{"formula": "Cl₆Cs₂KLu", "sg": "Fm-3m", "xc": "PBEsol", "volume [Å^3/atom]": 33.2}